{"compound": "short-circuited W(110)/Hf0.5Zr0.5O2(001)/W(110) capacitor with a polar Pca2_1 film", "system": "8 cation planes thick, ordered alloy, at +1% biaxial strain, bcc W strained to fit the film, abrupt single-domain model, polarization counted from cubic fluorite, at the interface that the polarization points away from", "method": "r2SCAN+rVV10", "remark": "not checked against measurements", "N_contacts/A for O(film)–W(electrode) [per nm²]": 18.6, "smallest interatomic separation between film-side O and electrode-side W [Å]": 2.06, "⟨d⟩ of O(film)–W(electrode) contacts [Å]": 2.17, "N_contacts/A for Hf(film)–W(electrode) [per nm²]": 14.8, "smallest interatomic separation between film-side Hf and electrode-side W [Å]": 2.94, "⟨d⟩ of Hf(film)–W(electrode) contacts [Å]": 3.52}